{"compound": "ZnSb2O4", "space_group": "P42/mbc", "method": "r²SCAN", "low-frequency dielectric constant": 10.8}
{"compound": "SnKSb", "space_group": "P6₃mc", "method": "r2SCAN and r2SCAN+rVV10", "low-frequency dielectric constant": 11.9}
{"compound": "GaLaOSe₂", "space_group": "Pca2₁", "method": "r²SCAN", "low-frequency dielectric constant": 15.7}
{"compound": "AgTmSe₂", "space_group": "P2₁2₁2₁", "method": "r²SCAN", "low-frequency dielectric constant": 16.4}
{"compound": "HfPtSn", "space_group": "F-43m", "method": "r²SCAN", "low-frequency dielectric constant": 18.7}
{"compound": "In₂Sc₄O₉", "space_group": "P3̄c1", "method": "r²SCAN", "low-frequency dielectric constant": 16.3}
{"compound": "PdGeO₄", "space_group": "C2/m", "method": "r2SCAN and r2SCAN+rVV10", "low-frequency dielectric constant": 10.6}
{"compound": "Fe₂RbSe₃", "space_group": "Cmcm", "method": "r2SCAN+rVV10 and HSE06", "low-frequency dielectric constant": 9.1}
{"compound": "ZnGd₂BaO₅", "space_group": "Pnma", "method": "r2SCAN and HSE06", "low-frequency dielectric constant": 21.3, "lab value": "static permittivity = 17.2 (ceramic, at 9.8 GHz)"}
{"compound": "FeGaTeO6", "space_group": "P-31c", "method": "r2SCAN+U and HSE06", "low-frequency dielectric constant": 16.8}
{"compound": "Ca₂GeO₄", "space_group": "Fddd", "method": "r²SCAN", "low-frequency dielectric constant": 8.7}
{"compound": "Gd₂Si₂O₇", "space_group": "C2/m", "method": "r2SCAN and HSE06", "low-frequency dielectric constant": 9.1}
{"compound": "Ga₂MnTeS₃", "space_group": "P1", "method": "r2SCAN and HSE06", "low-frequency dielectric constant": 8.9}
{"compound": "NbGd₃O₇", "space_group": "Pnma", "method": "r2SCAN and HSE06", "low-frequency dielectric constant": 26.3}
{"compound": "MoO3", "space_group": "P63/m", "method": "r²SCAN", "low-frequency dielectric constant": 10.1, "lab value": "MoO3 (Pnma): static permittivity = 35 (298 K)"}
{"compound": "CuK₂P₂O₇", "space_group": "P4̄2₁m", "method": "r2SCAN and HSE06", "low-frequency dielectric constant": 5.5}